Calculated properties

α-cristobalite SiO2 (101) with silanol number αOH = 4.9 nm⁻² (single silanols), C atom (in C12H33N4Ti; bonded to 3 H and C; one of 4 alike) of reacted Ti(NEtMe)4 (turned into C12H33N4Ti (with H from the slab, on O)), θ = 0.61 nm⁻²
functional: HSE06 ΔSCF on r²SCAN+rVV10 geometries
remark: its lab check passed, but had no case like this; other products may be lower
C 1s XPS peak position on a binding-energy scale zeroed at the adsorbate-free surface's vacuum level and calibrated with one measured line: 290.15 eV